Simulation summary

WC-type NbN [P-6m2], under uniaxial strain of +1% in the [0001] direction, other dimensions fixed
functional: LDA
remark: without LO-TO splitting
highest Γ-point phonon frequency: 540 cm⁻¹